Computed values

| Crystal | Case | Functional | Remark | Thermodynamic threshold (T = 0 K) [eV] |
|---|---|---|---|---|
| gas-phase ion-pair formation e⁻ + GaMe3(thf) → GaMe2(thf)⁺ + CH3⁻ + e⁻ | thf: tetrahydrofuran | r2SCAN-D4//ωB97X-D3(BJ) | not checked against measurements | 7.94 |